According to rev-vdW-DF2, an ordered monolayer of the thiol C11H22S (R-SH → RS* + ½ H2, R = undec-10-enyl) on pristine (111) facet of Ni (5.5 molecules per nm², 2 per cell) (remark: this kind of calculation missed its lab check; such changes were mostly too negative) has a work function change upon coating of -1.46 eV.